Calculated properties

## CaRh2B2 in Fddd, (101) surface
r2SCAN results
surface energy γ: 1.63 J/m2